First-principles data

[HSE06@PBE] GeSiS2Se2 in C2: calculated band gap = 2.51 eV
[B3LYP] Ba3PbS4 in Pm-3m: calculated band gap = 2.84 eV
[DFT (LDA)] Zr2CN in P4mm: calculated band gap = 0.00 eV
[revTPSS] Pd3Sn in P-6m2, ε_biax = -1.2% in the (0001) plane: calculated band gap = 0.00 eV